[r²SCAN] α-stannous pyrophosphate: mean discharge potential against lithium with a lower cut-off of 1.5 V = 2.59 V, specific capacity Q for Li at potentials ≥ 1.5 V = 342 mAh/g, relative volume change upon reaction with lithium down to 1.5 V = 23 %, capacity fraction attributable to Sn if fully reduced = 76 %